Within PBE, Pt3Cu5 (space group P2/m) is found to have a ΔH_f of -0.12 eV/atom.

A sheet of HfTaSe4 (+2% biaxial strain in its plane) was studied in WC, where its density of states within about 0.2 eV of the Fermi energy equals 0.411 states/eV per atom.

TiMo3CN3 (space group P3m1, no. 156) ([1-100], [0001] shear strain component = +3.38%) was studied in r2SCAN, where its average nearest-neighbour interatomic distance equals 2.137 Å, its shortest Mo–neighbor distance in the first coordination shell equals 2.121 Å and its distance from Mo to its farthest first-shell neighbor equals 2.275 Å.

Within rVV10, Al2B2N3As (space group Pmm2, no. 25) (2 GPa) is found to have a unit-cell parameter a of 3.028 Å, a b-axis lattice constant of 6.680 Å, a unit-cell edge length c of 5.320 Å, a density of 2.971 g/cm^3, an average nearest-neighbour interatomic distance of 1.693 Å and a shortest As–neighbor distance in the first coordination shell of 1.919 Å.

MgSnAs2 (space group R3m, no. 160) (uniaxial strain ∥ [11-20]: +1.5%) was studied in PET-MAD-S 1.6 (machine-learned potential), where its atomic volume equals 28.0 Å3/atom.

Within GFN1-xTB (tight binding), B20 CoSi (6 GPa) is found to have an atomic volume of 11.2 Å3/atom.

TiSiO4 (space group Cmmm, no. 65) was studied in MS2, where its hole effective mass (harmonic mean over directions) equals 1.826 m_0.

Within PBEsol, a two-dimensional crystal of ZrTi2SnS8 (biaxially strained in plane by +2%) is found to have a theoretical bandgap energy of 0.45 eV.

Within HSE06@PBE, SnGeSeTe (space group Pmn21) is found to have a theoretical direct band gap of 0.936 eV.

Within SevenNet-l3i5 (machine-learned potential), HfCo6Ge6 (space group P6/mmm, no. 191) is found to have an atomic volume of 13.2 Å3/atom.

AlBBi2 (space group R3m, no. 160) (3 GPa) was studied in PBE, where its density of states within about 0.2 eV of the Fermi energy equals 0.142 states/eV per atom.

Within PBE, BaNi2AsSb (space group I4mm) (+3% uniaxial strain along [001]) is found to have an atomic volume of 21.9 Å3/atom.